DFT results

Crystal	System	Theory	Remark	Quadrupole coupling constant C_Q of ¹¹⁵In [MHz]	EFG asymmetry parameter η
amorphous oxide of In and Ga in the atomic ratio 3:1	In atom (bonded to 5 O; 2.77 Å from the defect) at interstitial H (charge -1; as a hydroxyl; nearest metals In at 2.5 Å, In at 2.6 Å, In at 2.8 Å, In at 3.0 Å and In at 3.3 Å)	r²SCAN	such values missed their lab check, which had only other elements; a learned potential made the glass; it may ionize in a larger cell; metals trap two of the electrons, and in HSE06 such forms are almost never as stable as charge +1	-251	0.42